First-principles data

crystal, space group, system, theory, result
hexagonal praseodymium(III) hydroxide, -, electrons, HSE06, Seebeck coefficient S at room temperature and doping concentration 1e+18 cm⁻³ -422 μV/K; Seebeck coefficient S at room temperature and doping concentration 1e+19 cm⁻³ -230 μV/K; Seebeck coefficient S at room temperature and doping concentration 1e+20 cm⁻³ -78 μV/K
rhombohedral Cl9 Cs3 Sc2, R-3c, -, r²SCAN+rVV10, shortest Sc–Cl bond length 2.40 Å; shortest Cs–Cl bond length 3.60 Å
tetragonal Cr1 O4 Tm1, I4_122, -, r²SCAN+U and HSE06, "largest thickness-shear coupling k² 0.1 %; maximum effective transverse piezoelectric coefficient e31,f 0.14 C/m²; maximum thin-film energy harvesting figure of merit 0.22 GPa"
SrSbAsO6, P312, at 300 K, r2SCAN, lattice thermal conductivity along the a axis 12 W m⁻¹ K⁻¹; κL along b 12 W m⁻¹ K⁻¹; c-axis lattice thermal conductivity 5.4 W m⁻¹ K⁻¹